At the r2SCAN+rVV10 level, an isolated sheet of Sn₂NiF₆ (tin nickel fluoride) shows an electron affinity of 3.98 eV.
At the HLE16 level, a (112̄0)-oriented surface of SrPb₂Te₃ (strontium lead telluride) [P3̄m1] (11.5 Å thick film) shows an electron affinity of 3.84 eV.
At the HSE06 hybrid DFT level, a (010)-oriented ZnCa₂NAs surface [P2₁/m] (7.6 Å thick film) shows an electron affinity of 2.47 eV.
According to r2SCAN+SOC, a (010)-oriented CdSiN₂ surface [Pna2₁] (16.7 Å thick film) has an electron affinity of 3.85 eV.
According to rMS-RPBEl, a (010)-oriented surface of AuSn₄Sb₃ (gold tin antimonide) [Pmn2₁] (8.0 Å thick film) has an electron affinity of 4.15 eV.
According to PBEsol+D3, an isolated sheet of AsSe₂ [C2/m] (1-layer) has an electron affinity of 4.15 eV.
According to r2SCAN+D4, a (110)-oriented strontium carbonate surface [Ama2] (10.7 Å thick film) has an electron affinity of 0.89 eV.
According to HSE06 hybrid DFT, the (010) surface of In2Ga3As3Sb2 [Cm] (6.4 Å film) has an electron affinity of 4.35 eV.
At the r2SCAN meta-GGA level, a (112̄0)-oriented caesium tribromide surface [R3̄m] (16.0 Å thick film) shows an electron affinity of 4.34 eV.
According to r2SCAN meta-GGA, a (112̄0)-oriented AlInBP₃ surface [P3m1] (7.4 Å thick film) has an electron affinity of 4.32 eV.
According to PBEsol+D3(BJ), an isolated sheet of cadmium diiodide [P3̄m1] (2 ML) has an electron affinity of 4.00 eV.
According to GGA-PBEsol, S-site Se in a sheet of YSI (1 of 12 replaced) has an electron affinity of 3.89 eV.
At the GGA-PBEsol level, the (100) surface of stannite CuZn2InS4 [I-42m] (10.8 Å film) shows an electron affinity of 3.73 eV.
According to optB88-vdW, a (010)-oriented Cs₂SiH₂F₄ surface [C2/m] (11.8 Å thick film) has an electron affinity of 1.08 eV.
According to HSE06 hybrid DFT, the (100) surface of Cs2YbCl4 [I4/mmm] (10.6 Å film) has an electron affinity of 1.10 eV.
At the HSE06 hybrid DFT level, a (110)-oriented disodium peroxide surface [Cmce] (8.6 Å thick film) shows an electron affinity of 0.98 eV.
According to HLE17, Re-site Bi in a sheet of ZrReS₄ (zirconium rhenium sulfide) (1 of 6 replaced) has an electron affinity of 7.23 eV.
According to GGA-PBEsol, a (100)-oriented InCaO₂Cl surface [C2/m] (10.8 Å thick film) has an electron affinity of 4.42 eV.
At the mTASK level, a (100)-oriented Al₂InP₂Sb surface [Imm2] (12.3 Å thick film) shows an electron affinity of 3.57 eV.
According to rVV10, a sheet of CrSeI [P21/m] (1 layer) has an electron affinity of 4.48 eV.
At the HISS level, an isolated sheet of MoWSSe₃ [P2₁/m] (2 ML) shows an electron affinity of 3.57 eV.
According to DFT-LDA, a (110)-oriented thortveitite-type scandium digermanate surface (15.4 Å thick film) has an electron affinity of 3.56 eV.
At the HSE06 hybrid DFT level, a thin film exposing the (112̄0) face of HfTe (hafnium telluride) (thickness ≈ 7 Å, Se substituted for the outermost Te) (remark: doubtful: this k-mesh is coarse for a metal) shows an electron affinity of 3.26 eV.
At the DFT-LDA level, a (112̄0)-oriented surface of CsNaCd₂Sb₂ (cesium sodium cadmium antimonide) [P3̄m1] (9.7 Å thick film) shows an electron affinity of 3.16 eV.